## •Ga≡N3 defect near the HfO<sub>2</sub>/GaN(0001) interface, 0.7 Å into the GaN from interface 1, the Ga face, (0001), of GaN against HfO2, total charge 0, reaction: Ga• + H2O → Ga-OH + H
HSE06 results
remark: one path at one site in one model; the end was held apart, and is no minimum; the released atom ends up bonded, not free; not checked against measurements
energy of the final state relative to the neutral dangling bond alone and H2O in the gas: 0.59 eV

## a Ge dangling bond (backed by three Ge) near the interface of GeO2 on Ge(001), 0.9 Å into the Ge from interface 1, total charge 0, reaction: Ge• + H2O → Ge-OH + H
LC-ωPBE results
remark: one path at one site in one model; the bonds that change differ from those named; the released atom ends up bonded, not free; an end point may not be fully relaxed; may include a change elsewhere in the stack; the path dips below its end; not checked against measurements
energy of the final state relative to the neutral dangling bond alone and H2O in the gas: 1.23 eV